First-principles data

LiZr$_2$RhIrCuSn$_2$ in R3m, temperature: 600, carriers: holes, doping: 19 / phonons at Γ and the response to a field (r2SCAN+rVV10) / DC dielectric constant specified in the AMSET settings 36.7 / effective polar optical phonon energy ħω_po 19 meV
LiIn$_3$AlSnSb$_3$ in Cm / DFT (r2SCAN) / crystallographic density D$_x$ 5.18 g cm⁻³ / decomposition energy (negative if stable) 25 meV/atom / cohesive energy per atom 2.82 eV atom⁻¹
Ca$_6$BiO$_6$ in I4/mmm / rev-vdW-DF2 / atomic volume 15 Å³ per atom
CaTm5MgS8 in Immm / DFT (r2SCAN) / crystallographic density D$_x$ 6.16 g cm⁻³ / decomposition energy (negative if stable) 64 meV/atom / N(E$_F$) 0.24 per eV per atom
TiSn$_3$O$_8$ in Pc / hybrid DFT (HSE06) / computed bandgap 3.3 eV
AgInTeSe in I2$_1$2$_1$2$_1$ / r2SCAN+D4 / crystallographic density D$_x$ 5.83 g cm⁻³ / decomposition energy (negative if stable) 12 meV/atom
LiPt$_4$Te$_4$ in R$\bar{3}$m, spin-orbit: if heavy / the bands' velocities (r2SCAN, with PBEsol's spin-orbit correction) / r2SCAN plasma energy including any spin-orbit correction 4.46 eV
Cs$_2$BeTiO$_4$ in F$\bar{4}$3m / r2SCAN, static, by perturbation theory / largest static nonlinear optical coefficient d for parallel polarisations 5.52 pm/V / powder average of the second-order non-linear coefficient d at zero frequency 4.04 pm/V
BaV$_2$P$_2$O$_8$ in R$\bar{3}$, temperature: 300 / Boltzmann equation in PET-OMat, on a structure that the potential relaxed and DFT didn't / mean lattice thermal conductivity κ$_L$ at 300 K (BTE, machine learning potential) 2.16 W/m·K / largest eigenvalue of the κ$_l$ tensor at 300 K (MLIP + BTE) 2.72 W/m·K / smallest principal value of the MLIP-based BTE lattice thermal conductivity tensor at 300 K 1.03 W/m·K / highest-to-lowest directional ratio of lattice thermal conductivity κ$_l$ at 300 K obtained by solving the BTE with a machine learning potential (MLP) 2.64 / direction-averaged LTC in the isotopically pure limit at 300 K (MLP-based phonon BTE) 2.17 W/m·K / mean relative phonon linewidth at 300 K (BTE, machine-learning potential) 2.75 %
HoYRu$_2$B$_4$ in Pmc2$_1$ / DFT (r2SCAN) / crystallographic density D$_x$ 8.39 g cm⁻³ / decomposition energy (negative if stable) 2 meV/atom / N(E$_F$) 0.62 per eV per atom
Ir4Si3As in Pm, (001) surface / DFT (r2SCAN) / surface energy γ 1.6 J/m²
Nb6AuIn in P4/mmm / DFT (r2SCAN) / ΔH$_f$ -0.1 eV atom⁻¹
InNb$_2$O$_6$ in P4$_2$/mnm / DFT (r2SCAN) / ΔH$_f$ -2.5 eV atom⁻¹
KDyF4 in Pnma, temperature: 300 / Boltzmann equation in PET-OMat, on a structure that the potential relaxed and DFT didn't / mean lattice thermal conductivity κ$_L$ at 300 K (BTE, machine learning potential) 2.12 W/m·K / largest eigenvalue of the κ$_l$ tensor at 300 K (MLIP + BTE) 2.98 W/m·K / smallest principal value of the MLIP-based BTE lattice thermal conductivity tensor at 300 K 1.37 W/m·K / highest-to-lowest directional ratio of lattice thermal conductivity κ$_l$ at 300 K obtained by solving the BTE with a machine learning potential (MLP) 2.17 / direction-averaged LTC in the isotopically pure limit at 300 K (MLP-based phonon BTE) 2.12 W/m·K / mean relative phonon linewidth at 300 K (BTE, machine-learning potential) 4.50 %
Fe$_8$Co$_7$Ni in P4/mmm, (1 1 3) facet / DFT (r2SCAN) / surface energy γ 2.8 J/m²
WC-type TaAs, (20$\bar{2}$1) facet / r2SCAN+rVV10 / surface energy γ 2.4 J/m²
Ag2InGaTe3Se in P1, temperature: 900, bands: hse06, carriers: holes, doping: 19 / phonons at Γ and the response to a field (r2SCAN) / DC dielectric constant specified in the AMSET settings 12.1 / effective polar optical phonon energy ħω_po 21 meV
PbCuOTe in P4/nmm / DFT (r2SCAN) / ΔH$_f$ -0.7 eV atom⁻¹
T′-La2CuO4 in I4/mmm / r2SCAN+U / modulus of rigidity 66 GPa / modulus of elasticity 170 GPa; vs measured: La2CuO4 (Cmce): shear modulus = 62.92 GPa (ceramic, corrected to zero porosity), Young's modulus = 161.1 GPa (ceramic, corrected to zero porosity)
Lu$_2$Ta$_3$N$_4$ in P6$_3$/mmc / DFT (r2SCAN) / crystallographic density D$_x$ 13.92 g cm⁻³ / decomposition energy (negative if stable) 205 meV/atom / cohesive energy per atom 7.11 eV atom⁻¹ / N(E$_F$) 0.20 per eV per atom
HfZr$_5$N$_4$ in C2/m / the bands' velocities (r2SCAN, with PBEsol's spin-orbit correction) / ħω_p (r²SCAN) 3.38 eV
CsHgSbTe$_3$ in Cc, temperature: 300 / Boltzmann equation in r2SCAN / average lattice thermal conductivity at 300 K (r2SCAN) 0.35 W/m·K / 300 K lattice thermal conductivity (LTC) in the lowest-κ direction from r2SCAN Boltzmann transport calculations 0.21 W/m·K / κ$_{ph}$ anisotropy ratio (max/min, 300 K, r2SCAN-BTE) 2.02 / average relative linewidth ⟨Γ/ω⟩ at 300 K from the r2SCAN phonon Boltzmann equation 6.70 % / off-diagonal share of the lattice thermal conductivity at 300 K from r2SCAN Boltzmann transport 28.00 %
MnNiSn in F-43m / DFT (r2SCAN) / modulus of rigidity 44 GPa / modulus of elasticity 115 GPa
CaBi$_2$O$_4$ in C2/c / DFT (r2SCAN) / modulus of rigidity 21 GPa / modulus of elasticity 52 GPa
BiSc$_2$O$_2$ in I4/mmm, (1 0 2) facet / DFT (r2SCAN) / surface energy γ 0.8 J/m²
LaNdO2(O2) in Cm, temperature: 300 / hybrid DFT (HSE06) / lattice contribution to the thermal conductivity at 300 K, maximum over all directions (Boltzmann transport, HSE06) 9.47 W/m·K / direction-averaged LTC in the isotopically pure limit at 300 K (phonon BTE at the HSE06 level) 8.48 W/m·K / τ$_{4ph}$⁻¹/τ$_{tot}$⁻¹ for heat-carrying phonons at T = 300 K (HSE06, Boltzmann equation) 4.8 % / phonon mean-free-path at a normalised accumulated thermal conductivity of 0.5 at 300 K (Peierls–Boltzmann equation, HSE06) 32.4 nm / 300 K lattice thermal conductivity (LTC) along a from the Peierls–Boltzmann equation using HSE06 9.15 W/m·K / lattice thermal conductivity along the b axis at 300 K from the Boltzmann transport equation with HSE06 9.35 W/m·K
CsAlTiO$_4$ in F$\bar{4}$3m, (3 3 1) facet / DFT (r2SCAN) / surface energy γ 1.0 J/m²
Tl$_2$ZnSnS$_4$ in I$\bar{4}$2m / DFT (r2SCAN) / crystallographic density D$_x$ 5.97 g cm⁻³ / cohesive energy per atom 3.17 eV atom⁻¹
Cr$_3$N in C222$_1$ / DFT (r2SCAN) / modulus of rigidity 100 GPa / modulus of elasticity 237 GPa
CuZnFe$_2$S$_4$ in I$\bar{4}$2m, double counting: fixed, bands: r2scan, kelvin: 600 / r2SCAN+DMFT at 600 K with a fixed double counting / relative resistivity variation (assumed scattering rate 1/τ → 0.1/τ) 6 % / thermoelectric power factor S²σ of the paramagnetic phase at 600 K from DMFT 0.0 μW/(cm K²) / electronic contribution to the thermal conductivity of the paramagnetic phase at 600 K (DMFT) 3.8 W/m·K
Ge$_5$AsTe$_4$ in I4/mmm / r2SCAN+rVV10, with independent particles / film extinction coefficient at 248 nm 2.03 / film n at 248 nm 0.50
Na$_2$BaS$_4$ in I4/mcm / r2SCAN+rVV10 / atomic volume 24 Å³ per atom